Calculated properties

Calculations on the S(Si)–O(i) center in diamond cubic Si in #227 (total spin moment of 1 μB in the +1 charge state and 0 μB in the 0 charge state, with a metastable structure in the 0 charge state) with DFT (r2SCAN) (remark: this method missed its lab check) yield a (0/+) donor level above the valence band of 0.67 eV and a (0/+) donor level below the conduction band of 0.11 eV.
With DFT (r2SCAN), we obtain for a Ca(Ti) center in Ti2CN in #141 (chemically ordered alloy) a Bader charge on Ca of 1.27 e, a Ca magnetic moment of 0 Bohr magnetons, a relaxation volume of 7.8 Å³, a minimum Ca-N distance of 2.23 Å and a minimum Ca-C distance of 2.26 Å.
With PBEsol on r2SCAN geometries, we obtain for the recoil ejection of WF from the surface of pristine W(110) after an uptake of 3.5 F atoms nm⁻² (kick along the outward normal to the group WF as a whole with ligands that it shared with its neighbours, which has 10 W-W and 1 F-W bonds to the surface and whose W lies 1.57 Å below the highest atom, 0.85 nm² cell at 0 K) (remark: the same calculation in r2SCAN missed its lab check on differences between elements' cohesive energies) a single-point removal energy of neutral WF with no geometry optimization of 11.67 eV.
Calculations on a C atom (bonded to 3 H and Al) of intact adsorbed AlMe2(OiPr) on bare (0001)-oriented β-Si3N4 surface (0.67 nm⁻² coverage) with r2SCAN+rVV10 (remark: the surface is metastable, as it has a lower form; at best metastable, as a reacted form is lower) yield a d_C-H of 1.09 Å, a d_C-Al of 1.92 Å and a height relative to the topmost heavy atom of the surface before adsorption of 3.0 Å.
With r2SCAN molecular dynamics, we obtain for the recoil ejection of Cl from the surface of initially bare Cu(111), then modified (added Cl: 18.2 per nm²) (kick along the outward normal to the Cl atom, which has 2 Cl-Cu bonds to the surface and is outermost, 0.66 nm² cell at 0 K) (remark: this method missed its lab check on differences between elements' cohesive energies; may be off, as the trajectory didn't conserve energy well) a threshold recoil energy of 4.26 eV and a threshold recoil energy divided by the unrelaxed removal energy of 1.12.
With DFT-PBEsol, we obtain for a 4-atom Sb cluster on monolayer MoSe2 (lowest form found, unreacted with the surface) (remark: the same calculation in r2SCAN+rVV10 missed its lab check) an energy released per atom when isolated adatoms aggregate into the cluster (positive if exothermic) of 2.36 eV, an energy to remove one atom from the cluster as an isolated adatom of 3.84 eV, a cluster binding energy per atom with respect to atoms in vacuum (> 0 if bound) of 2.70 eV and a reaction energy for dissociation into adsorbed fragments of 2 and 2 atoms of 3.36 eV.
Calculations on an Au(i) center in Al8SbAs7 in #216 (chemically ordered alloy) with hybrid DFT (HSE06) (remark: a lower state may be missing; a further charge may be stable; this method missed its lab check) yield a most positive stable charge of 1 e and a lowest stable net charge of -1 e.
Calculations on a 6-layer stack of MoS2 in AbA CaC AbA BcB AbA BcB stacking (sites lettered from the bottom, anions in capitals) with HSE06 on r2SCAN+rVV10 geometries (remark: not checked against measurements) yield a layer 6 contribution to the VBM (layers counted from the bottom) of 5 %, a K-valley conduction band edge Ec relative to the vacuum level on the upper side of -4.320 eV, a wavefunction weight on layer 1 from the bottom at the conduction band edge Ec of 0.00 %, a wavefunction weight on layer 2 from the bottom at the conduction band edge Ec of 100 %, a wavefunction weight on layer 3 from the bottom at the conduction band edge Ec of 0.00 % and a wavefunction weight on layer 4 from the bottom at the conduction band edge Ec of 0.00 %.